{"formula": "MgZrHg6", "sg": "P-6m2", "xc": "GGA-PBE", "DOS within ~0.2 eV of EF [states/eV per atom]": 0.513}